| Crystal | System | Theory | Remark | log10 of the probability of reaction per impinging gas molecule at 300 °C, provided the layer does not block it |
|---|---|---|---|---|
| CH₃OH* dissociation into CH₂OH* + H* on the Mo(110) surface at an acac coverage of 2.3 nm⁻² | 1.75 nm² cell, acac: acetylacetonate | harmonic transition-state theory on rev-vdW-DF2 | this method missed its lab check on clean surfaces' barriers; the layer has a lower arrangement that the search missed; the barrier may be too high, as the path starts above the reactants' lowest state; any barrier to entering the layer is left out | -5.6 |
| reaction Ru(CH2CHCH2)2(cod)* → Ru(CH2CHCH2)(cod)* + CH2CHCH2* on Ru(0001) precovered with 7.5 O per nm² | 1.59 nm² cell, cod: 1,5-cyclooctadiene | harmonic transition-state theory on optB88-vdW//rev-vdW-DF2 | the same calculation in rev-vdW-DF2 missed its lab check on clean surfaces' barriers; any barrier to entering the layer is left out; the saddle is mainly another motion than the bond's breaking; may be too fast, as any rise to the separated fragments isn't counted | -0.2 |